DFT results

ordered Ge0.5Si0.5O2 (#65), uniaxial strain ε = +0.8% along [100]; PBEsol; softest optical mode frequency at q = 0 (negative if unstable) 184.0 cm^-1; ⟨ε∞⟩ 3.893
MoIrO5 (#38); PET-OMat-S (machine-learned potential); softest optical mode frequency at q = 0 (negative if unstable) 66.87 cm^-1
Ta3WCr2C6 (#143); SevenNet-0 (machine-learned potential); softest optical mode frequency at q = 0 (negative if unstable) 50.01 cm^-1
NbVRb2O6 (#225); PBEsol; softest optical mode frequency at q = 0 (negative if unstable) -402.7 cm^-1; double refraction (ne − no) 0.000
ordered AlP0.5Sb0.5 (#160); SevenNet-l3i5+D3(BJ) (machine-learned potential); softest optical mode frequency at q = 0 (negative if unstable) 79.14 cm^-1
ordered Sc0.5Al0.5N (#156); PBEsol; softest optical mode frequency at q = 0 (negative if unstable) 207.1 cm^-1; ⟨ε∞⟩ 5.936; directionally averaged long-wavelength refractive index 2.436; double refraction (ne − no) -0.003
BN (P-6m2), +1% uniaxial strain along [11-20]; LDA; softest optical mode frequency at q = 0 (negative if unstable) 59.99 cm^-1
Sn3Ga3CaSr2H3 (#146); PBEsol; softest optical mode frequency at q = 0 (negative if unstable) 69.67 cm^-1
AlAgZn2 (#216); PBE; softest optical mode frequency at q = 0 (negative if unstable) 89.75 cm^-1
ordered Sn0.25Si0.75 (#115); GFN1-xTB (tight binding); softest optical mode frequency at q = 0 (negative if unstable) 73.90 cm^-1
ordered Ga0.5Al0.5As0.5Sb0.5 (#160); PET-OMat-S (machine-learned potential); softest optical mode frequency at q = 0 (negative if unstable) 51.45 cm^-1
Ga4P3Sb (Amm2); PBEsol; softest optical mode frequency at q = 0 (negative if unstable) 46.35 cm^-1
ZrSe2 (#164), uniaxial strain ε = -3% along [11-20]; GFN1-xTB (tight binding) (remark: doubtful: it relaxed to a cell whose proportions differ from the given one's by over 8%); softest optical mode frequency at q = 0 (negative if unstable) 126.8 cm^-1
Nb2WMo3 (Cmm2); SevenNet-l3i5 (machine-learned potential); softest optical mode frequency at q = 0 (negative if unstable) 40.31 cm^-1
ordered BaHf0.5Zr0.5O3 (#225); SevenNet-0 (machine-learned potential); softest optical mode frequency at q = 0 (negative if unstable) 61.66 cm^-1
Co8Nb3Ti (#115); PET-OMat-S (machine-learned potential); softest optical mode frequency at q = 0 (negative if unstable) 24.25 cm^-1
ordered Hf0.5Zr0.5SnO4 (#35); MACE-MPA-0+D3(BJ) (machine-learned potential); softest optical mode frequency at q = 0 (negative if unstable) 99.31 cm^-1
FeOCl-type TiNBr, uniaxial strain ε = -4.5% along [001]; vdW-DF-C09; softest optical mode frequency at q = 0 (negative if unstable) 83.93 cm^-1
Zn4ZrSb2As2 (P4/mmm); MACE-MPA-0 (machine-learned potential); softest optical mode frequency at q = 0 (negative if unstable) 21.05 cm^-1
Cs2SeBr6 (#225), +0.5% (001) biaxial strain; PBEsol; softest optical mode frequency at q = 0 (negative if unstable) 36.54 cm^-1; ⟨ε∞⟩ 4.462; directionally averaged long-wavelength refractive index 2.112; double refraction (ne − no) 0.003
CuRu (#187); SevenNet-l3i5 (machine-learned potential); softest optical mode frequency at q = 0 (negative if unstable) 83.47 cm^-1
MoSiC2 (#156), uniaxial strain ε = -1.5% along [0001]; r2SCAN; softest optical mode frequency at q = 0 (negative if unstable) 166.2 cm^-1
Cu2VYSi4 (#99); PET-MAD-S 1.6 (machine-learned potential); softest optical mode frequency at q = 0 (negative if unstable) 133.6 cm^-1
ordered Ge0.75Si0.25 (#12); GFN1-xTB (tight binding); softest optical mode frequency at q = 0 (negative if unstable) 51.00 cm^-1